r²SCAN predicts that LaB2C2 [P4/mbm] has a density of 5.28 g/cm³, an energy above competing phases of -88 meV/atom, a cohesive energy of 6.82 eV/atom and a states at Fermi level of 0.17 per eV per atom.

r²SCAN gives YNb3S6 [R32] (temperature: 300) a lattice thermal conductivity in its best direction at 300 K by the Boltzmann equation in r2SCAN of 15.23 W/(m K), a lattice thermal conductivity in r2SCAN at 300 K in the worst direction of 6.07 W/(m K), a ratio of the lattice thermal conductivity in r2SCAN at 300 K in the best direction to that in the worst of 2.5, a mean lattice thermal conductivity with one isotope of each element at 300 K by the Boltzmann equation in r2SCAN of 12.27 W/(m K), a mean width of the phonons, as a share of their frequency, in r2SCAN at 300 K of 0.4 % and a share of the lattice thermal conductivity that is tunnelling between modes at 300 K by the Boltzmann equation in r2SCAN of 1 %.

r²SCAN predicts that defect chalcopyrite ZnGa2Se4 [I-4] has an electronic permittivity by r2SCAN of 6.83.

r²SCAN predicts that CaPd3 [Pm-3m] has a phonon-limited resistivity at 300 K along the best direction in r2SCAN of 11.68 μΩ cm, a ratio of the highest to the lowest resistivity by direction in r2SCAN of 1, a phonon-limited resistivity at 77 K by Ziman's formula in r2SCAN of 2.29 μΩ cm, a rise of the phonon-limited resistivity with temperature at 300 K in r2SCAN of 0.35 % per K, a Drude lifetime of the electrons at 300 K in r2SCAN of 20.1 fs and a plasma energy in r2SCAN of 4.56 eV.